r2SCAN+rVV10 gives Ca-substituted Pbca ZrO2 (antipolar orthorhombic), Ca/(all cations) = 6.25%, compensating O vacancy site fraction = 3.12% (epitaxially strained to the (001) plane of the polar phase at -2% biaxial strain, in its own lowest-energy orientation, single Zr30Ca2O62 SQS) a cell volume divided by the number of cation sites of 33.80 Å3 and a mean in-plane stress (tensile positive) of -1.7 GPa.
HSEsol gives In on Zn's site next to a vacancy of Zn in wurtzite ZnO in P63mc (in its lowest form at each charge) (remark: not checked against measurements) a minimum principal component of the elastic dipole tensor, charge state +1, Fermi level at the valence band maximum (positive for expansion) of 5.7 eV, an intermediate principal value of the elastic dipole tensor (positive = expansive) for charge state +1, Fermi level at the VBM of 11.3 eV and a P_max(q = +1, E_F = E_VBM), largest eigenvalue of the elastic dipole tensor (positive = expansion) of 11.5 eV.
r2SCAN predicts that K_Ga in GaN (charge -2, atom: Ga with 4 N at 1.86 to 1.98 Å, 3.2 Å from the defect) has a Ga Bader charge q (ground state) of 1.61 e and a shift in the QTAIM atomic charge of Ga from its value in the defect-free crystal of 0.00 e.
optB86b-vdW predicts that a bilayer of PtSSe (S-Pt-Se from the bottom) in AbC CaB stacking (site letters run upward through the stack, cations lowercase and anions uppercase) (remark: not checked against measurements) has a potential step ΔV (upper minus lower vacuum) of 1301.6 mV.
r2SCAN predicts that a Zn atom (bonded to 4 O; 2.95 Å from the defect) at interstitial H (charge -1; as a hydroxyl; nearest metals Zn at 2.4 Å, Zn at 2.4 Å, Zn at 2.4 Å, Zn at 2.7 Å and Ga at 2.9 Å) in amorphous Ga-Zn oxide (Ga:Zn = 1:2) (remark: such values missed their lab check; a learned potential made the glass; it may ionize in a larger cell; metals trap two of the electrons, and in HSE06 such forms are almost never as stable as charge +1; includes a lasting rearrangement of the glass; the sign means little, as η is near 1) has a ⁶⁷Zn quadrupolar coupling constant C_Q of -11.5 MHz and an asymmetry parameter of the nuclear quadrupole interaction of 0.97.
RPBE//rev-vdW-DF2 predicts that the reaction Mo((CH3)3CN)2(N(CH3)2)2* → Mo((CH3)3CN)2(N(CH3)2)* + N(CH3)2* on Mo(321) precovered with 5.4 Al per nm² (1.67 nm² cell) (remark: the top lies below the separated reactants or products) has an E_TS − E(gas-phase reactant) of 0.94 eV and a transition-state destabilization relative to the clean surface, both energies referenced to the gas (positive = less stable) of 1.12 eV.
HSE06 gives interstitial H near the interface of Al2O3 on In0.5Ga0.5As(110) (0.3 Å into the amorphous Al2O3 from interface 2, the lower (110) face of In0.5Ga0.5As against Al2O3, bonded to 1 As at charge +1, bonded to 1 Al + 1 Ga at charge -1) (remark: one site in one model) a spin-only total magnetic moment of the supercell, charge state +1 of 0.00 μ_B, a length of the shortest bond formed by the H atom, with As, charge state +1 of 1.512 angstrom and a Q(H) from IAO analysis, charge state +1 of -0.01 e.
HSE06 predicts that the N_O-O_N associate in Si2N2O in #36 (charge +1, spin 1/2, about C1 symmetry, nucleus: Si with 4 N at 1.70 to 1.72 Å, 1.7 Å from the atom with the most spin) (remark: the isotropic part lacks core polarization) has a ²⁹Si A-tensor principal component of least magnitude of 27.8 MHz, a median-magnitude eigenvalue of A(²⁹Si) of 29.9 MHz and a ²⁹Si HF tensor principal value A_ii (largest in magnitude) of 31.2 MHz.
HSE06 on r2SCAN geometries gives an O atom (bonded to 3 In and 1 Zn; 3.31 Å from the defect) at interstitial H (charge -1; as H on metal; nearest metals In at 1.9 Å, In at 2.2 Å, In at 2.7 Å, In at 2.8 Å and Ga at 2.9 Å) in non-crystalline In–Ga–Zn oxide with [In]:[Ga]:[Zn] = 3:2:1 (remark: such values missed their lab check; a learned potential made the glass; usually not the lowest form at this charge) a ¹⁷O quadrupole coupling constant (C_Q) of -1.98 MHz.
r2SCAN with HSE06 band edges predicts that bismuth substituting for aluminum in monoclinic ordered Sc0.125Al0.875N in No. 8 (ordered alloy, substitution at a 2a site surrounded by 4 nitrogen atoms on average 1.91 Å away, grown to best favour this substitution, with bismuth and aluminum chemical potentials of 0 and -2.23 eV referenced to the pure elements) (remark: the host itself is unstable; the chemical potentials are unsure; not checked against measurements) has a defect formation energy ΔH_D,q (q = +2, E_F = E_V) of 0.54 eV, a defect formation energy ΔH_D,q (q = +1, E_F = E_V) of 2.21 eV, a defect formation energy ΔH_D,q (q = 0, E_F = E_V) of 4.55 eV, a defect formation energy ΔH_D,q (q = -1, E_F = E_V) of 8.88 eV, a defect formation energy ΔH_D,q (q = -2, E_F = E_V) of 13.52 eV and a defect formation energy ΔH_D,q (q = -3, E_F = E_V) of 19.13 eV.
LC-ωPBE-D3(BJ)/SMD//B3LYP-D4 gives the H2O2-induced oxidation in water of the Si–Ge linkage in a Si(GeH3)(OH)2–GeH3 cluster representing SiGe (multistep oxidation in 1 M etchant with 2 extra explicit solvent waters) (remark: this method missed its lab check; a lower path may exist; ωB97M-V's barriers for Ge and SiGe are far above those from measured etch rates) a ΔG‡ at 25 °C (maximum rise in G from the reactants or any prior minimum) of 105.7 kJ mol⁻¹ and a base-10 logarithm of the per-bond Eyring rate in s⁻¹ at 25 °C and an etchant concentration of 1 mol L⁻¹ of -5.7.
PBEsol ΔSCF on r2SCAN+rVV10 geometries predicts that an N atom (bonded to 2 C and Hf; N-C 1.45 Å, N-Hf 2.04 Å) of intact adsorbed Hf(NEtMe)4 on pristine copper (111) substrate (adsorbate coverage of 0.67 per nm²) (remark: its lab check passed, but had no case like this) has a binding energy of the N 1s photoemission line (zero at the Fermi level, calibrated using one measured line) of 397.99 eV.
ωB97M-V/SMD//B3LYP-D4 predicts that the cleavage of the Si-C bond of Si(OH)3-CF3 by water in aqueous solution, with Si(OH)3-CF3 as a cluster model of a low-k film as made or after a plasma (in neat water with 3 additional explicit waters, associative route) (remark: this method missed its lab check) has a gas-phase electronic term ΔE‡_gas of the Gibbs energy of activation at 25 °C of 62.7 kJ mol⁻¹, a continuum solvation component of the Gibbs free energy barrier at 25 °C of -27.8 kJ mol⁻¹, a ZPE correction to the activation free energy at 25 °C of 8.8 kJ mol⁻¹, a thermal enthalpy component of the free energy barrier at 25 °C of -3.9 kJ mol⁻¹ and an entropic component of the activation free energy (−TΔS, 25 °C) of 51.9 kJ mol⁻¹.
r2SCAN gives V_O–H complex near the a-HfO2/a-Al2O3 interface (5.0 Å into the a-Al2O3 from interface 1) (remark: one site in one model; a metastable level in HSE06; the glass itself may hold the carrier; the same calculation in HSE06 missed its lab check) a Fermi level above the amorphous HfO2 VBM at which charge states +1 and 0 have equal formation energy of 3.90 eV and a Fermi level above the amorphous HfO2 VBM at which charge states 0 and -1 have equal formation energy of 3.80 eV.
r2SCAN predicts that a Ga vacancy near the interface of Al2O3 on the Ga-terminated surface of GaAs(001) (site 3.2 Å inside GaAs from interface 1, where the upper (001) face of GaAs, terminated by cations, meets Al2O3, with 4 As nearest neighbours) (remark: one site in one model; shallow levels aren't counted; includes a wider rearrangement of the stack; the defect moves or rebonds away from this site) has a charge state with minimum formation energy at the GaAs VBM of 3 e and a q (E_F at GaAs CBM) of -3 e.
PBE0-D3(BJ) on r2SCAN+rVV10 geometries predicts that the reaction Si-O + CH3OH → Si-OCH3 + H-O of one molecule with one Si-O bond in glassy HfSiO4 (for cleavage of an individual 1.6 Å Si–O bond chosen for a low-lying transition state, target Si bearing 4 O, departing O shared by 1 Si and 1 Hf, bridging angle 151°) (remark: barely checked against measurements; a learned potential made the glass; probably about 0.2 eV too low, to judge by coupled cluster on molecules; the search is unsure in glasses with a metal; the attacked bond doesn't fully break) has a relative TS energy ΔE_TS (w.r.t. the gas-phase reactant and guest-free glass) of 0.39 eV.
RPBE//rev-vdW-DF2 predicts that CH3CH(CH3)OH adsorbed on C2H5-precovered Ru(0001) with 4.9 C2H5 per nm² (surface cell area 1.02 nm²) (remark: the same calculation in rev-vdW-DF2 missed its lab check on clean surfaces; the layer has a lower arrangement that the search missed; the search may have missed a lower arrangement of the layer) has a surface binding energy of the adsorbate, E_b (negative if bound) of 0.78 eV and an adsorption energy relative to that on the clean surface (positive = destabilized) of 0.80 eV.
HSE06 on r2SCAN geometries gives an O atom (bonded to 1 In and 3 Zn; 3.86 Å from the defect) at interstitial H (charge -1; as a hydroxyl; nearest metals In at 2.4 Å, In at 2.5 Å, Zn at 2.6 Å, In at 2.7 Å and In at 2.8 Å) in In-Zn-O in the amorphous phase (In:Zn at. ratio 2:1) (remark: such values missed their lab check; a learned potential made the glass; it may ionize in a larger cell; metals trap two of the electrons, and in HSE06 such forms are almost never as stable as charge +1; includes a lasting rearrangement of the glass) a ¹⁷O quadrupole coupling constant (C_Q) of 2.52 MHz.
ωB97X-D3(BJ) predicts that gaseous Mo(NCMe)2⁺ (sextet, rearranged, cation of: bis(acetonitrile)molybdenum) has a ZPE correction of 2.564 eV.
ωB97X-D3(BJ) predicts that the transition state for the gas-phase ligand-exchange reaction WHF5 + AlH3 → WH2F4 + AlH2F (singlet channel, step 2 out of 2) has a length of the W–F bond that is cleaved in the reaction of 2.15 angstrom, a W–F Mayer BO (bond cleaved in the reaction) of 0.37, a length of the Al–H bond that is cleaved in the reaction of 2.01 angstrom, an Al–H Mayer BO (bond cleaved in the reaction) of 0.16, a d(W–H) for the bond formed by the reaction of 1.74 angstrom and a W-H Mayer bond order (bond formed by the reaction) of 0.74.
PBEsol + harmonic transition-state theory on rescaled r2SCAN geometries and vibrations gives Ar migration by the interstitial mechanism in TiC in Fm-3m (at rest Ar takes a site of C and pushes that atom out) (remark: not checked against measurements; the lowest interstitial has a host atom off its site, which may take a high barrier to reach; the small cell strains the saddle, raising its energy; a lower path may have been missed; most of the impurity would be trapped at vacancies, so a measured diffusivity would be lower) a log10 of the diffusion coefficient in m²/s at 100 °C of -75.2, a log10 of the diffusion coefficient in m²/s at 400 °C of -44.5, a log10 of the diffusion coefficient in m²/s at 800 °C of -30.3, an Arrhenius activation energy E_a of diffusion at 400 °C of 5.09 eV and a common logarithm of the diffusion frequency factor D₀ in m²/s at 400 °C of -6.4.
r2SCAN predicts that Nb_Al in ordered In0.125Al0.875N in #8 (ordered alloy, Wyckoff position 4b, coordinated by 4 N at an average distance of 1.90 Å) has a nearest-neighbour distance d_NN of Nb (neighbour: N), charge +1 of 1.99 angstrom, a magnitude of the Nb displacement from its lattice site for defect charge +1 of 0.13 angstrom, a nearest-neighbour distance d_NN of Nb (neighbour: N), charge 0 of 2.08 angstrom and a magnitude of the Nb displacement from its lattice site for defect charge 0 of 0.25 angstrom.
HSE06 predicts that Nb_Si in β-Si3N4 (charge 0, spin 1/2, about Cs symmetry, nucleus: Si with 4 N at 1.71 to 1.76 Å, 3.0 Å from the atom with the most spin, mean of 2 alike) has a net unpaired spin inside the atomic Voronoi polyhedron of 0.018 electrons, a s-projected spin magnetization within the atom's PAW sphere of 0.002 electrons, a p-orbital spin population in the atom's PAW sphere of 0.001 electrons and an integrated d spin density inside the atomic PAW sphere of 0.004 electrons.
DD-PBE0 on HSE06 geometries gives the Mg_Ga-S_O associate in beta-Ga2O3 in #12 (q = 0, S = 1/2, O site (3 Ga neighbors, d_avg = 1.91 Å) and Ga site (6 O neighbors, d_avg = 2.00 Å), point group ~C1) (remark: this charge is never the stable one) a spin population summed over all Ga atoms of 0.00 electrons, a spin population summed over all Mg atoms of 0.04 electrons, a spin population summed over all O atoms of 0.36 electrons and a spin population summed over all S atoms of 0.61 electrons.